Calculated properties

Formula & Case & Theory & Bond length from In to HS [Å] & min. In–water bond length [Å] & Largest In–O$_{w}$ bond distance [Å] \\
\hline
[In(HS)(H$_{2}$O)$_{5}$]2+ cation in aqueous media & distorted octahedral, singlet; ligand, in any protonation state: sulfide & B3LYP-D4/C-PCM with no outer waters & 2.439 & 2.242 & 2.268 \\